CaCd2C3N6 (space group C2/m, no. 12) by HSE06 (remark: doubtful: it includes the strain energy of another functional's geometry) → E_mix (ref. CdCN2 and CaCN2, both R-3m) -0.217 meV/atom